Fe5Ta4Sc (P4/mmm, no. 123), (110) surface plane, 6.4 Å slab by DFT-r2SCAN (remark: doubtful) → work function 4.51 eV
Ag4Zn (C2/m), (110) surface, 10.2 Å film by vdW-DF3-opt2 → density of states within about 0.2 eV of the Fermi level 0.326 states/eV per atom
SiTe (P-3m1, no. 164), freestanding sheet, 1L by rVV10 → electron affinity 3.85 eV
PtGdSi (I41md, no. 109), (110) surface plane, 7.2 Å slab by DFT-HSE06 → density of states within about 0.2 eV of the Fermi level 0.417 states/eV per atom, spin polarisation near the Fermi level 14.73 %, largest spin moment on one atom 7.151 μB
Sc3Se2 (Pnma, no. 62) by MS-PBEl → density of states within about 0.4 eV of the Fermi level 0.572 states/eV per atom
Ga6AuRu5 (Immm, no. 71), (001) surface plane, 6.4 Å slab by DFT-r2SCAN → work function 4.80 eV
ScSb3Se4Te2, Ge substituting for Sb (site 3 of 3) in a sheet, 1 in 6 by LAK (remark: doubtful) → work function 5.87 eV
Cu3AsS4 (P-43m, no. 215) by SCAN+rVV10 → density of states within about 0.4 eV of the Fermi level 0.359 states/eV per atom